Calculated properties

* PtHfS2Se2 [Pm]: r2SCAN+D3(BJ) me* 0.42 m_e
* Ta4LiNa3O12 [R32]: r2SCAN (remark: doubtful) me* 0.54 m_e
* Sn2SiGeO8 [Immm]: PBE me* 0.21 m_e
* GaInSSe [R3m]: PBE+D3 me* 0.12 m_e
* Al2Cs2SO3 [R-3m]: PBE me* 0.34 m_e
* Ga2Sc3N5 [C2/m]: PBEsol me* 0.37 m_e
* GaIn3Se4 [Pm], two-dimensional (2D) nanosheet, 1 layer: r2SCAN+D3(BJ) me* 0.20 m_e
* GaAlSc2Mg2O8 [Pm]: PBEsol me* 0.45 m_e
* Ga5PAs4 [R3m]: PBEsol me* 0.04 m_e
* Mo3WS8 [Cm], two-dimensional (2D) nanosheet, 2 layers: r2SCAN+rVV10 me* 0.42 m_e
* AlScO3 [C2/m]: PBEsol me* 1.30 m_e
* BiSb3Se4Te2 [Pm], two-dimensional (2D) nanosheet, 2 layers: PBE+D3(BJ) me* 0.10 m_e
* Bi3SbSeTe5 [Cm], two-dimensional (2D) nanosheet, 2 layers: r2SCAN+rVV10 me* 0.11 m_e
* SnSSe [C2/m], two-dimensional (2D) nanosheet, 2 layers: PBE+D3(BJ) (remark: doubtful) me* 0.34 m_e
* In2NCl [Pmn21]: PBE+D3(BJ) me* 0.33 m_e
* AlGaBP3 [Pm]: PW91 me* 0.48 m_e
* PbSnSi3Ge5 [P1]: PBEsol (remark: doubtful: the gap is so narrow that the bands may be inverted) me* 0.11 m_e
* W3S5Te [Cm], two-dimensional (2D) nanosheet, 1 layer: revPBE (remark: doubtful) me* 0.45 m_e
* Sn4SiGe3O16 [Immm]: PBEsol me* 0.21 m_e
* Ga2TeSe [P63mc], two-dimensional (2D) nanosheet, 2 layers: r2SCAN+D3(BJ) (remark: doubtful) me* 0.16 m_e
* SnHfSi2O8 [Fmm2]: r2SCAN me* 0.99 m_e
* Cd6SeSTe4 [Cm]: LAK me* 0.11 m_e
* Al4AsPSb2 [Pm]: rSCAN me* 0.35 m_e
* SnGeSi8C10 [P1]: WC (remark: doubtful) me* 0.30 m_e
* VCu2LiS4 [P-42m]: PBEsol (remark: doubtful) me* 2.83 m_e
* Zn3CdMg2O6 [R3]: r2SCAN me* 0.25 m_e
* alpha-cristobalite GeO2: PBEsol me* 0.47 m_e
* CdHgZnS3 [Cm]: PBE+D3 me* 0.10 m_e
* CsRbPtI6 [F-43m]: r2SCAN me* 0.38 m_e
* Ga5AlIn2O12 [P1]: PBEsol me* 0.21 m_e
* Hf4S3Se5 [Cm], sheet, 1 layer: optB88-vdW (remark: doubtful) me* 0.36 m_e
* AlGaP2 [P3m1]: PBE (remark: doubtful) me* 0.29 m_e